Simulation summary

HZO (HfZrO4) in Pc, #7, O vacancy defect adjacent to La substituting for Zr, polar orthorhombic phase, Hf and Zr in alternate (001) planes, charge -3, on the O site with 2 Zr at 2.04 to 2.16 Å and 1 Hf at 2.13 Å, atom: O with 2 Hf at 2.09 to 2.21 Å, 1 Zr at 2.16 Å and 1 La at 2.53 Å, 2.5 Å from the defect; HSE06 ΔSCF on r²SCAN geometries (remark: such values missed their lab check); O 1s binding energy shift with respect to the corresponding site in the pristine bulk -0.78 eV; O 1s core-level binding energy shift relative to the average over O sites in the perfect crystal -0.55 eV
In-Ga-Zn oxide (amorphous, 3:2:1 metal atomic ratio), O atom (of a hydroxyl; neighbours Ga at 1.82 Å (which has 4 O), In at 2.20 Å (4 O); H at 0.979 Å; 0.98 Å from the defect) at interstitial H (charge -1; as a hydroxyl; nearest metals Ga at 2.4 Å, In at 2.8 Å, In at 3.0 Å, In at 3.2 Å and Ga at 3.2 Å); HSE06 ΔSCF on r²SCAN geometries (remark: a learned potential made the glass; it may ionize in a larger cell; metals trap two of the electrons, and in HSE06 such forms are almost never as stable as charge +1; includes a lasting rearrangement of the glass; without the cell's charged background, about 0.2 eV higher per unit of positive charge); O 1s core-level binding energy shift relative to the O average in the defect-free film 0.95 eV